First-principles data

compound & space group & functional & static dielectric constant & observed \\
\hline
Ca(AsF6)2 & I-42d & r2SCAN & 4 & - \\
antifluorite Na$_2$O & - & r2SCAN & 6 & static permittivity = 15 (at 450 MHz) \\
rhombohedral NdOF & R-3m & r2SCAN & 12 & - \\
Bi$_3$B$_5$O$_{12}$ & Pnma & r²SCAN and r²SCAN+rVV10 & 14 & - \\